K2LiNp2S6 (C2/m, No. 12) by r²SCAN+rVV10 -> K 3p electron count per atom (filled states) 6.0, centroid of the occupied K 3p PDOS (E_VBM = 0) -13.38 eV, Np 6d electron count per atom (filled states) 2.5, Np 5f electron count per atom (filled states) 3.9, centroid of the occupied Np 5f PDOS (E_VBM = 0) -1.08 eV, S 3p electron count per atom (filled states) 4.6
K2LiMnH6 (P-3m1, No. 164) by r²SCAN -> Mn–H nearest-neighbor distance 1.67 Å, Li–H nearest-neighbor distance 1.96 Å, K–H nearest-neighbor distance 2.85 Å
SrRh2Sb2 (C2/m, No. 12) by r²SCAN -> R at λ = 450 nm 42 %, R at λ = 550 nm 47 %, R at λ = 633 nm 48 %, R at λ = 650 nm 49 %
B2S3 (R-3c, No. 167) by r²SCAN+rVV10 shifted to the HSE06 gap -> n_⊥c (λ = 589 nm) 2.95, refractive index n in the crystallographic c direction at λ = 589 nm 1.92
PdAu2 (C2/m, No. 12) by r²SCAN -> plasma frequency 6.39 eV, Fermi-surface rms average of v_F 9.12 ×10⁵ m/s, electrical resistivity times electron MFP 11.5 ×10⁻¹⁶ Ω m², plasma frequency along the direction where it is lowest 6.18 eV, Drude plasma energy (maximum over directions) 6.65 eV, product of resistivity and electron mean free path along the most favourable axis 10.6 ×10⁻¹⁶ Ω m²
GdTe3 (Cmcm, No. 63) by r²SCAN+rVV10 -> E_F-referenced center of mass of the occupied Te 5p partial DOS -2.74 eV
C12H15ClO3S (C2) by r²SCAN+rVV10 -> energy separation ΔE to the next valence band 0.10 eV
KLiWF6 (C2/c, No. 15) by r²SCAN+U -> effective hole mass along a direction 3° from the a axis 20 m_0, effective mass of holes in the b direction 42 m_0